| compound | space group | case | functional | result |
|---|---|---|---|---|
| Al4As3Sb | I-42m | - | PBEsol | computed widest gap near the Fermi level 1.020 eV; computed gap between filled and empty levels 1.020 eV |
| CoPt4Ni4 | I4/mmm | - | HISS | computed band gap 0.00 eV |
| purple plague (AuAl2) | Fm-3m | (311) surface, 16.3 Å film | r²SCAN+SOC | density of states within about 0.2 eV of the Fermi level 0.374 states/eV per atom |
| Sc3Ru2Au | P4/mmm | neutral Au-on-Ru antisite, 24-atom cell, from the pure elements | r²SCAN | formation energy -0.25 eV |